A missing silicon atom (v_Si) in iridium monosilicide (IrSi) [Pnma, orthorhombic] was studied in RPBE (remark: the same calculation in r2SCAN missed its lab check on diffusion in compounds; the perfect crystal would probably distort at 0 K; the crystal distorts easily, so it may depend on the cell; may not be converged with the cell's size), where its activation energy of diffusion, formation plus migration (along b, stoichiometric crystal at 300 °C) equals 2.83 eV.
Within transition-state theory on r²SCAN+rVV10, the reaction Ru(PhEt)(Et-chd) → Ru(PhEt)* + Et-chd* (Ru(PhEt)(Et-chd) = (1-ethyl-1,4-cyclohexadiene)(ethylbenzene)ruthenium) at a full inhibitor layer of trimethoxy(propyl)silane (bound by Si(nPr)(OMe)3 → SiC6H15O3* + ½ H2; 1.9 per nm²) on Ru (0001), bare (at a gas pressure of 10 Pa, in a 1.57 nm² simulation cell) (remark: not checked against measurements; a by-product's leaving isn't counted; a higher saddle may lie on the way; a spectator ligand has slipped on or left its metal; from a constrained structure, not a true saddle; the inhibitors move aside, over an unknown barrier; the product can fall back, so it assumes a further step that takes 1 s; with estimated vibrations) is found to have a log10 of the net rate per site in s⁻¹, ignoring competing reactions (150 °C) of -22.3, a log10 of the net rate per site in s⁻¹, ignoring competing reactions (250 °C) of -18.1 and a log10 of the net rate per site in s⁻¹, ignoring competing reactions (350 °C) of -16.5.
gaseous Mo(acac)⁻ (quintet, anion of: (acetylacetonato)molybdenum) was studied in ωB97X-D3(BJ) (remark: a ground state's spin is unsure), where its Hirshfeld charge on the Mo atom equals -0.10 e, its Hirshfeld charge on the acetylacetonato ligand equals -0.91 e, its Hirshfeld spin population on the Mo atom equals 4.56 and its Hirshfeld spin population on the acetylacetonato ligand equals -0.56.
The reaction Si-H + H2O → Si-OH + H2 of one molecule with one Si-H bond in a-SiC:H (42 at.% H, Si40C44H60) (cleavage of one 1.49 Å bond chosen for a low-lying transition state, the Si under attack having one H neighbor at 1.49 Å and three C at 1.85, 1.93 and 1.97 Å, the leaving H bonded to 1 Si) was studied in r²SCAN+rVV10 (remark: this method missed its lab check on reaction energies; the glass is a bond-switching model), where its reaction energy (from the free gas and the empty glass, with the by-product removed to the gas, negative if favourable) equals -1.00 eV.